Simulation summary

HISS run on CdCrRh4Ga2 in P4/mmm finished: computed band gap = 0.00 eV
DD-RSH-CAM run on C6H2B2Cl2O4 in P-1 finished: computed smallest direct gap = 6.409 eV
MS1 run on Mg2Hg2SSe3 in P3m1 finished: volume = 27.2 Å³/atom
GW (G₀W₀@HSE06) run on NaMnPO5 in P-1 finished: computed smallest direct gap = 3.112 eV
PBEsol run on ScNbN2 in P-6m2 finished: density of states within about 0.4 eV of the Fermi level = 0.192 states/eV per atom, energy relative to the P63/mmc order = 168.8 meV/atom
r2SCAN run on In12C2P3N in P1, (001) in-plane biaxial strain of -1.2% finished: density of states within about 0.4 eV of the Fermi level = 0.242 states/eV per atom, energy relative to the unstrained cell = 1.586 meV/atom, mean in-plane stress, positive in tension = -1.094 GPa
PET-OMat-S+D3(BJ) (machine-learned potential) run on K5AgO2Se in P4/mmm, +1% uniaxial strain along [001] finished: energy relative to the unstrained cell = 0.473 meV/atom, uniaxial stress, positive in tension = 0.522 GPa
rVV10 run on TiSnTaS6 in R3 finished: formation energy = -1.00 eV/atom